Calculated properties

DFT (r2SCAN) predicts that an In atom (neighbours O at 2.14, 2.18, 2.22, 2.23, 2.27 and 2.51 Å; nearest metal Ga at 2.97 Å; 5.29 Å from the defect) at an O vacancy (charge +1; the missing O was bonded to 1 Ga and 2 Zn; nearest metals Ga at 1.8 Å, Zn at 2.0 Å, Zn at 2.2 Å, Zn at 3.0 Å and Ga at 3.6 Å) in low-density a-InGaZnO4 (ρ = 5.24 g/cm³) (remark: a learned potential made the glass; this form is never the stable one in HSE06) has a s-projected atomic spin population (PAW sphere) of 0.002 electrons, a p-orbital spin population in the atom's PAW sphere of 0.000 electrons and a net spin of d character in the atom's projector augmented-wave sphere of 0.000 electrons.
DFT (r2SCAN) gives S substituting for Si at the coincidence interface of C54 TiSi2(001) with Ta-terminated WC-type TaN(0001) (substituting for Si 3.3 Å from the interface plane, one solute atom per 1.38 nm², matched at 7:19 surface cells, rotated by 4.2°, TaN strained by -1.2% and -1.8%, with a the shortest axis and c the longest) (remark: not checked against measurements; an idealized interface, with no sites tried inside the TaN; the host has moments that may be an artifact) an energy of the segregated solute minus that of the solute on a substitutional site in bulk TiSi2 of -0.53 eV.